Simulation summary

La on Hf's site next to a vacancy of O in HfZrO4 (Pc) (polar orthorhombic phase, Hf and Zr in alternate (001) planes, charge +2, spin 1/2, on the O site with 2 Hf and 1 Zr at a mean 2.11 Å, about C1 symmetry, nucleus: Zr with 7 O at 2.05 to 2.23 Å, 3.16 Å from the atom with the most spin) was studied in DD-PBE0 on HSE06 geometries (remark: the defect's images may have set the spin's place; the isotropic part is numerically unsure by about 3 MHz; the isotropic part lacks core polarization), where its ⁹¹Zr isotropic hyperfine coupling constant equals 3.37 MHz.
Substitutional N on the O site next to substitutional Cl on the O site in m-ZrO2 (charge +1, spin 1/2, on the O site with 3 Zr at a mean 2.09 Å and the O site with 3 Zr at a mean 2.09 Å, about C1 symmetry, nucleus: Zr with 5 O at 2.05 to 2.19 Å, 1 N at 2.23 Å and 1 Cl at 2.45 Å, 2.23 Å from the atom with the most spin) was studied in DD-PBE0 on HSE06 geometries (remark: this charge is never the stable one; the isotropic part is numerically unsure by about 3 MHz; the isotropic part lacks core polarization), where its ⁹¹Zr isotropic hyperfine coupling constant equals 9.43 MHz.
Within DD-PBE0 on HSE06 geometries, substitutional Zr on the Al site next to substitutional Mg on the Al site in alpha-Al2O3 (charge +1, spin 1/2, about C1 symmetry, nucleus: Zr with 6 O at 1.98 to 2.18 Å, part of the defect, 4.33 Å from the atom with the most spin) (remark: the isotropic part is numerically unsure by about 3 MHz; the isotropic part lacks core polarization) is found to have a ⁹¹Zr isotropic hyperfine coupling constant of -0.40 MHz.
Substitutional Zr on the Al site next to substitutional Ti on the Al site in w-AlN (charge -1, spin 1/2, about Cs symmetry, nucleus: Zr with 5 N at 2.09 to 2.59 Å, part of the defect and with the most spin) was studied in HSE06 (remark: hardly checked against measurements for such a metal; the ground state is unsure; much of the isotropic part may be the PAW potential's error; the isotropic part is numerically unsure by about 3 MHz; the orbital term is left out, and may be large; the isotropic part lacks core polarization), where its ⁹¹Zr isotropic hyperfine coupling constant equals 34.4 MHz.
Substitutional P on the Si site next to substitutional N on the O site in zircon-type ZrSiO4 (charge +1, spin 1/2, about Cs symmetry, nucleus: Zr with 7 O at 2.12 to 2.42 Å and 1 N at 2.33 Å, 2.33 Å from the atom with the most spin) was studied in r²SCAN on HSE06 geometries (remark: the isotropic part is numerically unsure by about 3 MHz; the isotropic part lacks core polarization; in a test radical the isotropic part was over 25% off the all-electron value), where its ⁹¹Zr isotropic hyperfine coupling constant equals 8.17 MHz.
Within r²SCAN on HSE06 geometries, N on O's site next to Zr on Hf's site in HfO2 (Pca21) (charge 0, spin 1/2, on the O site with 3 Hf at a mean 2.10 Å, about C1 symmetry, nucleus: Zr with 6 O at 2.04 to 2.24 Å and 1 N at 2.19 Å, part of the defect, 2.19 Å from the atom with the most spin) (remark: the isotropic part is numerically unsure by about 3 MHz; the electron may be partly the host's own; the isotropic part lacks core polarization; in a test radical the isotropic part was over 25% off the all-electron value) is found to have a ⁹¹Zr isotropic hyperfine coupling constant of 10.2 MHz.
A Cu interstitial defect next to substitutional Zr on the Si site in α-quartz SiO2 (charge +2, spin 1/2, about C1 symmetry, nucleus: Zr with 4 O at 1.88 to 2.06 Å, part of the defect, 3.0 Å from the atom with the most spin) was studied in HSE06 (remark: hardly checked against measurements for such a metal; the isotropic part is numerically unsure by about 3 MHz; the isotropic part lacks core polarization), where its ⁹¹Zr isotropic hyperfine coupling constant equals 4.19 MHz.